First-principles data

1. orthorhombic Y2ScSe4 (Imma, orthorhombic): r2SCAN+rVV10 V/N 25.0 Å3/atom
2. orthorhombic Y2Fe5Al5 (Pmmm, orthorhombic): r²SCAN V/N 16.2 Å3/atom
3. tetragonal Ba2MgAg3Ga4 (P-4m2, tetragonal): r²SCAN V/N 24.0 Å3/atom
4. triclinic C7H10FN3O3S (P-1, triclinic): r2SCAN+rVV10 V/N 9.6 Å3/atom
5. rhombohedral Pd4Ga3Ge (R3, rhombohedral): r²SCAN V/N 14.9 Å3/atom
6. Nd3CBr5 (P-1): r2SCAN+rVV10 V/N 30.1 Å3/atom
7. TlZnPuTe3 (Cmcm): r2SCAN+rVV10 V/N 32.4 Å3/atom
8. tetragonal LaMg2Ga2 (I4/mmm, tetragonal): r²SCAN V/N 22.9 Å3/atom